Computed values

structural model 3 of SiO<sub>2</sub> on (001)-oriented Si, O atom (bonded to 2 Si at 1.62 to 1.64 Å with an angle of 132°; 5.3 Å from the defect's centre; 1.6 Å into the amorphous SiO2 from the interface) at a regular Si-Si bond with added F (charge 0; spin moment 1 μB; 0.5 Å into the Si from the interface) in a stack
functional: r2SCAN ΔSCF on HSE06 geometries
remark: atoms' shifts narrowly missed their lab check; one small model of the interface; the mean of any spin-split line; the passivant doesn't stay bonded at the defect; the named bond stays whole, and another breaks
O 1s core-level shift relative to the same atom in the defect-free structure: -0.09 eV

pristine monoclinic ZrO<sub>2</sub>(-111), surface Zr atom (bonded to 6 O, and to O of the adsorbate; 0.8 Å below the adsorbate-free surface's top heavy atom; one of 2 alike) beside intact adsorbed acetic acid, adsorbate coverage of 0.75 per nm²
functional: HSE06 ΔSCF on r2SCAN+rVV10 geometries
remark: its lab check passed, but had no case like this; its calibration, in a metal, may not carry over; at best metastable, as a reacted form is lower; less sure for a transition metal in a compound
Zr 3d5/2 binding energy (referenced to the vacuum level of the adsorbate-free surface, calibrated to one measured line): 186.67 eV

bare W(110) slab, inhibitor layer of butyltrihydroxysilane (bound by Si(nBu)(OH)3 → SiC4H11O3* + ½ H2), cell footprint 1.48 nm²
functional: optB88-vdW//r2SCAN+rVV10
remark: r2SCAN+rVV10 missed its lab check on layers' densities and losses
differential reaction energy per molecule between coverages of 0 and 0.7 nm⁻²: -2.44 eV
differential reaction energy per molecule between coverages of 0.7 and 1.3 nm⁻²: -2.65 eV
differential reaction energy per molecule between coverages of 1.3 and 2 nm⁻²: -2.69 eV
differential reaction energy per molecule between coverages of 2 and 2.7 nm⁻²: -2.72 eV
differential reaction energy per molecule between coverages of 2.7 and 3.4 nm⁻²: -2.91 eV
differential reaction energy per molecule between coverages of 3.4 and 4 nm⁻²: -3.26 eV

gas-phase reaction TaF5(thf) → TaF5 + THF, thf: tetrahydrofuran
functional: a collision-limit estimate on PBE0-D3(BJ)
remark: not checked against measurements
upper limit of log10 k∞ (k∞ in s⁻¹) at 200 °C: 6.1
upper limit of log10 k∞ (k∞ in s⁻¹) at 300 °C: 8.2
upper limit of log10 k∞ (k∞ in s⁻¹) at 400 °C: 9.7

interstitial carbon near the 4H-SiC(1-100)/SiO<sub>2</sub> interface, 3.9 Å into the 4H-SiC from interface 1, bonded to 1 C + 2 Si at charge +2, bonded to 1 C + 3 Si at charge -2
functional: HISS
remark: one site in one model; the same calculation in HSE06 missed its lab check
(+2/+1) charge transition level above the VBM of 4H-SiC: 1.00 eV
(+1/0) charge transition level above the VBM of 4H-SiC: 1.76 eV
(0/-1) charge transition level above the VBM of 4H-SiC: 2.83 eV
(-1/-2) charge transition level above the VBM of 4H-SiC: 3.37 eV

amorphous In-Ga-Zn-O (In:Ga:Zn = 4:2:3), O atom (bonded to 1 In and 2 Zn; 2.88 Å from the defect) at an O vacancy holding one H (charge -1; as H on metal; the missing O was bonded to 1 In, 1 Ga and 2 Zn; nearest metals In at 1.4 Å, In at 2.1 Å, In at 2.1 Å, Zn at 3.0 Å and Ga at 3.4 Å)
functional: r2SCAN
remark: such values missed their lab check; a learned potential made the glass; metals trap two of the electrons, and in HSE06 such forms are almost never as stable as charge +1
oxygen-17 quadrupolar coupling C_Q: 4.35 MHz
asymmetry parameter η of the electric field gradient tensor: 0.24

amorphous In-Ga-Zn oxide (In:Ga:Zn = 1:3:2), Ga atom (bonded to 4 O; 3.77 Å from the defect) at interstitial H (charge -1; as H on metal; nearest metals In at 1.8 Å, Zn at 2.0 Å, In at 2.8 Å, Ga at 2.9 Å and Zn at 3.2 Å)
functional: r2SCAN
remark: such values missed their lab check; a learned potential made the glass; usually not the lowest form at this charge
quadrupole interaction constant C_Q of the ⁷¹Ga nucleus: 20.4 MHz
asymmetry parameter η of the electric field gradient tensor: 0.26

bixbyite In<sub>2</sub>O<sub>3</sub>, substitutional Os impurity at the In site, energetically preferred configuration in each charge state
functional: HSE06
remark: the supercell may bias an open shell's anisotropy; not checked against measurements
change in defect formation energy at -1.5% volumetric strain under hydrostatic deformation, charge state +1, Fermi level at the VBM: -81 meV
change in defect formation energy at +1.5% volumetric strain under hydrostatic deformation, charge state +1, Fermi level at the VBM: 79 meV
ΔE<sub>f</sub> at -2% biaxial strain in the (001) plane, lowest-energy defect orientation, q = +1, E<sub>F</sub> = E<sub>VBM</sub>: -102 meV
ΔE<sub>f</sub> at +2% biaxial strain in the (001) plane, lowest-energy defect orientation, q = +1, E<sub>F</sub> = E<sub>VBM</sub>: 95 meV
strain-induced shift in formation energy for the lowest-energy defect orientation, uniaxial stress along [110], -1% strain, q = +1, E<sub>F</sub> = E<sub>VBM</sub>: -20 meV
strain-induced shift in formation energy for the lowest-energy defect orientation, uniaxial stress along [110], +1% strain, q = +1, E<sub>F</sub> = E<sub>VBM</sub>: 9 meV